DFT results

1. KInCl2 (R-3m): r2SCAN meta-GGA volume 39.1 Å3/atom
2. Si4GeSn3 (Cmm2), +4.5% biaxial strain in the (001) plane: HSE06 hybrid DFT volume 26.8 Å3/atom